First-principles data

formula, symmetry, system, expt., theory, density [g/cm³], mean distance to the nearest neighbour [Å], shortest distance from S to its first shell of neighbours [Å], longest distance from S to its first shell of neighbours [Å], strain normal to the (001) plane [%]
cubic S₂Sn, No. 227, -0.5% (001) biaxial strain, "unstrained S2Sn (hexagonal, P-3m1): density = 4.5 g/cm³", PBE, 4.159, 2.598, 2.598, 2.607, 0.440